Computed values

InGa3N2As2 (R3m, rhombohedral) by DFT (PBEsol) -> V/N 17.7 Å³ per atom
CsZnInBr2Cl4 (C2, monoclinic) by DFT (PBEsol) -> V/N 32.5 Å³ per atom
TiMoSi2 (Pmm2, orthorhombic) by DFT (PBEsol) -> V/N 14.3 Å³ per atom
CaAl2B2O7 (R32, rhombohedral), at 2 GPa by MACE-MPA-0 (machine-learned potential) -> V/N 13.2 Å³ per atom
TiMo2Ru (I4/mmm) by GAM -> V/N 15.2 Å³ per atom
Ta2RhAu (P4/mmm, tetragonal) by PET-OMat-S (machine-learned potential) -> V/N 16.6 Å³ per atom
LiFeI4 (I-4, tetragonal) by HISS (remark: not the ground state) -> V/N 42.1 Å³ per atom
Pb2SnSe2Te (P-3m1, trigonal), +4.5% biaxial strain in the (10-10) plane by DFT (PBEsol) -> V/N 30.6 Å³ per atom
SrPb2Bi (P4/mmm, tetragonal), +1.6% biaxial strain in the (110) plane by DFT-LDA -> V/N 30.1 Å³ per atom
VRh2Ag (Ama2, orthorhombic) by PET-OMat-S (machine-learned potential) -> V/N 14.6 Å³ per atom
Sr2SnBi2 (Cmc21, orthorhombic) by r²SCAN+SOC -> V/N 36.5 Å³ per atom
LiMoOsAl (F-43m) by PET-MAD-S 1.6 (machine-learned potential) -> V/N 13.8 Å³ per atom